{"compound": "AgIn5S8", "space_group": "F-43m", "system": "temperature: 300, grain: 50, mass of: Ag, mass: 23.0", "method": "Boltzmann equation in r²SCAN+rVV10, with Ag's mass set to 23", "mean lattice thermal conductivity in grains of 50 nm at 300 K by the Boltzmann equation in r2SCAN, with one element's mass changed [W/(m K)]": 1.44}